crystal; space group; system; theory; remark; γ_surf [J m-2]
B2 ScPt(111); Pm-3m; -; r2SCAN+rVV10; -; 1.7
MnBe15Sn16P32; P-4; (110) surface; r²SCAN; -; 1.0
TiTa3B4; Pmm2; (111) surface; r²SCAN; -; 3.4
Co2NiGe2(101); Pmma; -; r²SCAN; -; 1.8
Sr5Al3F19(001); I4/m; -; r²SCAN; -; 0.6
6H-perovskite Ba3NiRu2O9(11-20); -; -; r²SCAN; -; 1.0
Nd2Ag2InSn(10-13); P3m1; -; r2SCAN+rVV10; -; 1.2
ScNiGe(101); Pnma; no spin; r²SCAN; -; 1.4
SmCo2Si2; I4/mmm; (116) surface, no spin; r²SCAN; -; 1.9
CdZn3Se4(110); P-43m; -; r²SCAN; -; 0.4
Hf3Ni5; Cmcm; (112) surface, no spin; r²SCAN; -; 2.1
La5IrAu2(210); Pbam; -; r2SCAN+rVV10; -; 1.0
RbYO2(0001); R-3m; -; r²SCAN; -; 0.6
cubic LiZnSb(111); -; -; r²SCAN; may be polar; 0.5
La2Cu5Ga3(102); P4mm; -; r²SCAN; -; 1.2
CaCuGe2O6(110); C2/c; -; r²SCAN; -; 0.8
HoCuS2; Pnma; (001) surface; r²SCAN; -; 0.6
ScCo2GeC(111); Cmcm; no spin; r²SCAN; -; 2.0
HfTa2N; P4/nmm; (001) surface; r²SCAN; -; 2.0
PbSn15S32(02-21); R-3m; -; r²SCAN; -; 0.4
TaPd2(015); Immm; -; r²SCAN; -; 2.3
Sc3GaN2(10-10); P63/mmc; -; LDA; -; 1.6
Ru2B3(10-10); P63/mmc; -; r²SCAN; -; 2.7
LiHfAl6; P4/mmm; (112) surface; r²SCAN; -; 1.1
Nb6FeRh; Pm-3; (210) surface; r2SCAN+rVV10; -; 2.9
NaBiS2(10-14); R-3m; -; r2SCAN+rVV10; -; 0.4
BaCd2V2O8(10-11); P-3; -; r2SCAN+U; -; 0.4
palmierite-type Ba3V2O8(01-15); -; -; r2SCAN+rVV10; -; 0.8
LaGaTe2(010); Pmc21; -; r2SCAN+rVV10; -; 0.3
Sc2AuZn(211); P4/mmm; -; r2SCAN+rVV10; -; 1.7
edgarbaileyite (Hg6Si2O7); -; (10-1) slab; r2SCAN+rVV10; -; 0.6
Li2TaO3(103); Immm; -; r²SCAN; -; 1.1